Simulation summary

[r²SCAN] intermetallic CeIrIn₅ (space group P4/mmm), substitutional Mn on the Ir site, 1/4 substitution: largest atomic spin magnetic moment = 3.246 μB
[rMS-RPBEl] La₂InSi₂ (lanthanum indium silicide) (space group P4/mbm), neutral La antisite on the In site, 30-atom cell, μ_i = μ_i(pure element) (remark: doubtful: it includes the strain energy of another functional's geometry): formation energy = 0.22 eV